Computed values

* LaAlGe, (110) film, about 8 Å thick, with Zn for the outermost Al: PBEsol density of states N(E) averaged over approximately E_F ± 0.2 eV 0.588 states/eV per atom
* trigonal Sn3Ge4C(11-20) slab (P3m1, no. 156), 8.1 Å thick layer: PBEsol density of states N(E) averaged over approximately E_F ± 0.2 eV 0.349 states/eV per atom
* orthorhombic Ag2GeTe3(010) slab (Cmc2_1, no. 36), 7.6 Å thick layer: HSE06 theoretical min. direct gap 1.430 eV
* tetragonal ScRh2Ni (P4/mmm, no. 123): r2SCAN density of states N(E) averaged over approximately E_F ± 0.4 eV 0.992 states/eV per atom
* orthorhombic Sc6Cu5Zn (Cmmm, no. 65), W_Sc defect (next to 7 Cu, 6 Sc and 1 Zn), substitution level 1/18: PET-OMAD-S (machine-learned potential) substitution energy E_sub 2.2 eV
* hexagonal Ba2Ag2AsSb (P-6m2, no. 187), Va_Ba^× defect, 24-atom cell, μ_i = μ_i(pure element): PBEsol (remark: doubtful) E_form 3.9 eV
* rhombohedral Cd2AlIn3O8 (R-3m, no. 166): r2SCAN bulk modulus K 153 GPa
* rhombohedral PtAgF6 (R-3, no. 148), Cl_F defect, substitution level 1/24: MVS density of states N(E) averaged over approximately E_F ± 0.4 eV 0.683 states/eV per atom
* tetragonal La5Ag3 (P4/mmm, no. 123): PBEsol (remark: without LO-TO splitting) top zone-centre optical mode 106 1/cm
* cubic MgNi4Zn (F-43m, no. 216), Ga_Zn defect, substitution level 1/4: PBEsol density of states N(E) averaged over approximately E_F ± 0.4 eV 0.960 states/eV per atom
* trigonal Cs3F2Cl(11-20) slab (P-3m1, no. 164), 11.0 Å thick layer: LDA CBM depth below vacuum 1.5 eV
* monoclinic MoReS3Te (Pm, no. 6), P_S defect (site 1 of 3), 16.7% P doping: HISS+SOC density of states N(E) averaged over approximately E_F ± 0.4 eV 0.228 states/eV per atom